{"compound": "RuAl", "space_group": "Pm-3m, #221", "system": "vacancy-mediated migration of Ta, replacing aluminum, paired with a vacancy on the Al sublattice, rich limits from elemental solids or vacancy formation energy falling to zero, secondary compounds ignored", "method": "RPBE on r2SCAN geometries", "remark": "the same calculation in r2SCAN missed its lab check; the vacancy wasn't relaxed in its final electronic state; diffusion in real samples may be far faster", "diffusion activation energy at the equilibrium vacancy concentration under Ru-rich conditions [eV]": 6.07, "diffusion activation energy at the equilibrium vacancy concentration under Al-rich conditions [eV]": 7.34}
{"compound": "Cu", "space_group": "Fm-3m, #225", "system": "vacancy-mediated migration of Co, Cu-site substitutional–vacancy pair, vacancy also on the Cu site", "method": "PBEsol on r2SCAN geometries", "remark": "the same calculation in r2SCAN missed its lab check on differences between solutes", "Ea for diffusion, equilibrium cv [eV]": 2.26, "Q at fixed vacancy concentration [eV]": 1.01}
{"compound": "RuTi", "space_group": "Pm-3m, #221", "system": "vacancy-mediated migration of Mo, replacing ruthenium, paired with a vacancy on the Ru sublattice, rich limits from elemental solids or vacancy formation energy falling to zero, secondary compounds ignored", "method": "r²SCAN", "remark": "this method missed its lab check; an upper bound; diffusion in real samples may be far faster", "diffusion activation energy at the equilibrium vacancy concentration under Ru-rich conditions [eV]": 7.19, "diffusion activation energy at the equilibrium vacancy concentration under Ti-rich conditions [eV]": 5.49}
{"compound": "NiAl", "space_group": "Pm-3m, #221", "system": "vacancy-mediated migration of Pd, replacing nickel, paired with a vacancy on the Ni sublattice, rich limits from elemental solids or vacancy formation energy falling to zero, secondary compounds ignored", "method": "optB86b-vdW on r2SCAN geometries", "remark": "the same calculation in r2SCAN missed its lab check; an upper bound; diffusion in real samples may be far faster", "diffusion activation energy at the equilibrium vacancy concentration under Ni-rich conditions [eV]": 3.50, "diffusion activation energy at the equilibrium vacancy concentration under Al-rich conditions [eV]": 2.43}